vdW-DF2 run on Ag2Cl4Zn (Aem2) (remark: doubtful: it includes the strain energy of another functional's geometry) finished: formation energy from the elements = -1.0 eV per atom
r²SCAN-L run on Al3NbRu4 (I41/amd) (remark: doubtful: it includes the strain energy of another functional's geometry) finished: formation energy from the elements = -0.7 eV per atom
SevenNet-0 (machine-learned potential) run on C2CuRb (P4/mmm) finished: formation energy from the elements = 0.2 eV per atom
AM05 run on BaBr6Te (C2/m) (remark: doubtful: it includes the strain energy of another functional's geometry) finished: formation energy from the elements = -1.1 eV per atom
LDA run on CSe2 (P42/mnm) finished: formation energy from the elements = 0.9 eV per atom
HSE06 run on AlInTe2 (Cm) finished: formation energy from the elements = -0.5 eV per atom
LDA run on GaAl4B3As8 (Cm) (remark: doubtful: it includes the strain energy of another functional's geometry) finished: formation energy from the elements = -0.1 eV per atom
PET-OMat-S (machine-learned potential) run on BCSc6Si2 (C2/m) finished: formation energy from the elements = -0.5 eV per atom
RPA@r²SCAN run on NbO6Sr2Zr (Fm-3m) finished: formation energy from the elements = -3.2 eV per atom
RPA@r²SCAN run on LaTa2Si2C (P4/mmm) finished: formation energy from the elements = -0.6 eV per atom
vdW-DF run on B5PBi2Sb2 (I-4m2) finished: formation energy from the elements = 0.5 eV per atom
PET-OMat-S (machine-learned potential) run on CsH4MgRb (Cmcm) finished: formation energy from the elements = -0.2 eV per atom
r²SCAN run on D022-Ni3Ti (remark: doubtful: it includes the strain energy of another functional's geometry) finished: formation energy from the elements = -0.4 eV per atom; vs measured: Ni3Ti (hexagonal, P63/mmc): formation enthalpy -33.5 kcal/mol (298 K)
PBEsol run on CoNb3Ni2Si3 (P3m1) finished: formation energy from the elements = -0.3 eV per atom
MS0 run on Nb3Pt2Ti3 (R32) finished: formation energy from the elements = -0.7 eV per atom
PBEsol run on AgCa2InTe4 (P2/m) finished: formation energy from the elements = -0.8 eV per atom
r²SCAN run on Al2InSb3 (Imm2) finished: formation energy from the elements = -0.3 eV per atom
LDA run on BaBr6V (R-3) (remark: doubtful: it includes the strain energy of another functional's geometry) finished: formation energy from the elements = -1.8 eV per atom
LDA run on C18H10I2N2 (P21/c) (remark: doubtful: it includes the strain energy of another functional's geometry) finished: formation energy from the elements = 0.0 eV per atom
LDA run on Ba2BiO6Ta (R-3) finished: formation energy from the elements = -2.9 eV per atom
LDA run on Ag2MnS4Sn (I-4) (remark: doubtful: it includes the strain energy of another functional's geometry) finished: formation energy from the elements = -0.3 eV per atom
vdW-DF-cx run on Sr2IrRhZn4 (Amm2) (remark: doubtful: it includes the strain energy of another functional's geometry) finished: formation energy from the elements = -0.3 eV per atom
MACE-MPA-0 (machine-learned potential) run on Ru2PtMn (Pmmm) finished: formation energy from the elements = 0.0 eV per atom
vdW-DF-C09 run on La5Se4Tl (I4/m) (remark: doubtful: it includes the strain energy of another functional's geometry) finished: formation energy from the elements = -1.7 eV per atom